crystal; symmetry; case; theory; remark; formation energy (charge +1, Fermi level at VBM) [eV]; formation energy (charge -1, Fermi level at VBM) [eV]; E_form (EF at midgap) [eV]
rhombohedral BaTiO3; R3m; In on Ti's site, in the growth that favours it most, with chemical potentials relative to the elements of -2.98 eV for In and -8.9 eV for Ti; r2SCAN with HSE06 band edges; not checked against measurements; 0.75; 1.53; -0.45